compound; symmetry; theory; remark; result
intermetallic NiPd5; Cmmm; DFT (r2SCAN); doubtful: the run may have ended in a false, metastable or unconverged electronic or spin state; lowest optical phonon at the zone centre (negative if imaginary) -178.4 cm⁻¹
GaPSiSe; P3m1; rev-vdW-DF2; -; "elastic constant C13 13.43 GPa; elastic constant C33 28.95 GPa; elastic constant C44 9.42 GPa; Poisson's ratio (Hill average) 0.239"